DFT results

polar o-phase (Pca21) Hf0.5Zr0.5O2 (010) film with 6 layers of metal ions and vacuum on both sides, polar axis c, Hf and Zr in alternate planes, 2×1 cell, bare, doped with 2 Y for Hf and 1 O vacancy per 53 Å² cell, dopants in the middle layers
functional: r2SCAN+rVV10
remark: not checked against measurements
mean effective co-ordination number of yttrium: 7.05
average Y bond length: 2.300 Å
mean QTAIM charge of Y: 2.25 e
min. Y–Y pair distance: 4.85 Å
minimum distance r_min from Y to the O vacancy site: 1.78 Å
average change in host bond vectors far from the dopant sites: 0.13 Å